Computed values

| Crystal | Symmetry | System | Theory | Remark | Density of states within about 0.2 eV of the Fermi level [states/eV per atom] |
|---|---|---|---|---|---|
| Li2AgAl | F-43m | (110) surface, 6.6 Å film | PBE | doubtful | 0.421 |